Calculated properties

Task: estimate the LDA result for niobium replacing silicon in tetragonal tribarium silicate (Ba3SiO5) [I4/mcm] (1/4 substitution) (remark: doubtful).
Answer: net spin moment of the cell 0.218 μB and largest spin moment on one atom 0.028 μB

Task: estimate the rev-vdW-DF2 result for a neutral missing hydrogen atom in hexagonal LaHBr2 [P6_3/mmc] (32-atom simulation cell).
Answer: net spin moment of the cell 1.001 μB and largest spin moment on one atom 0.131 μB